Simulation summary

We ran HSE06 on MgBeSe2 (I-42d) and found that its electronic permittivity is 4.95, its refractive index is 2.22, its birefringence is 0.007, its reflectance below the gap is 0.144 and its electronic polarisability is 11.6 Å³ per formula unit.

When SrBa$_2$TeO$_6$ (R$\bar{3}$) is calculated with r2SCAN, the electronic permittivity is 3.63, the ionic permittivity is 12.9, the refractive index is 1.91, the birefringence is 0.013, the reflectance below the gap is 0.097 and the electronic polarisability is 17.8 Å³ per formula unit.

We ran r2SCAN and HSE06 on Ca4EuO(BO3)3 (Cm) and found that its electronic permittivity is 2.95, its ionic permittivity is 7.55, its refractive index is 1.72, its birefringence is 0.027, its reflectance below the gap is 0.070 and its electronic polarisability is 21.2 Å³ per formula unit.

When Ba$_3$Si$_6$O$_{12}$N$_2$ (P$\bar{3}$) is calculated with r2SCAN, the electronic permittivity is 2.97, the ionic permittivity is 6.84, the refractive index is 1.72, the birefringence is 0.001, the reflectance below the gap is 0.070 and the electronic polarisability is 30.0 Å³ per formula unit.